{"compound": "single Cu adatom at a close-packed step on Cu(100) with W in every other edge site", "method": "DFT (PBEsol)", "remark": "the added element's arrangement is assumed", "first-neighbour Cu distance at the step foot [angstrom]": 2.41, "net Bader charge at the bottom of the step [e]": -0.06, "magnitude of the Hirshfeld-partitioned spin moment at the step foot [μB]": 0.06}